Computed values

* MoCoRhGa (space group P4/mmm), 2 + 2 superlattice: GGA-PBEsol formation enthalpy -0.2 eV/atom
* antiperovskite OSnSr<sub>3</sub> (space group Pm-3m, no. 221): PBEsol0 atomic volume 26 A^3/atom